Computed values

La3PdAl3Si2 (P-62m) by PET-OMat-S (machine-learned potential) => shear modulus (Hill average) 41.73 GPa, Young's modulus (Hill average) 105.4 GPa, elastic constant C11 103.4 GPa, elastic constant C12 47.38 GPa, elastic constant C13 56.84 GPa, elastic constant C33 151.5 GPa
CdZn5S4Te2 (P3m1) by SevenNet-0 (machine-learned potential) => shear modulus (Hill average) 18.23 GPa, Young's modulus (Hill average) 49.23 GPa, elastic constant C11 78.49 GPa, elastic constant C12 45.28 GPa, elastic constant C13 37.49 GPa, elastic constant C33 95.28 GPa
CaCuRuGe2 (I-4m2) by PET-OMat-S (machine-learned potential) => shear modulus (Hill average) 38.35 GPa, Young's modulus (Hill average) 100.8 GPa, elastic constant C11 128.5 GPa, elastic constant C12 64.09 GPa, elastic constant C13 74.23 GPa, elastic constant C33 134.9 GPa
FeBi2 (I4/mcm) by PET-OMat-S (machine-learned potential) => shear modulus (Hill average) 17.18 GPa, Young's modulus (Hill average) 47.56 GPa, elastic constant C11 85.86 GPa, elastic constant C12 53.06 GPa, elastic constant C13 58.81 GPa, elastic constant C33 113.1 GPa